DFT results

Formula; Case; Method; Remark; Shift of the transition-state energy by the inhibitor (inhibited less uninhibited surface, each at its best site) [eV]
amorphous Al₂O₃ with 7.2 OH/nm²; "reaction MoF6 → MoF5* + F* at a full inhibitor layer of bis(dimethylamino)dimethylsilane (bound by SiMe2(NMe2)2 + H* → SiC4H12N* + C2H7N; 1.8 per nm²), slab cell with a surface area of 1.11 nm²"; optB88-vdW//r²SCAN+rVV10; "not checked against measurements; from a constrained structure, not a true saddle; one patch of a glass that a learned potential made; other bonds change too; the slab has a lower form; the top may be a constrained point on the way into the layer"; 0.26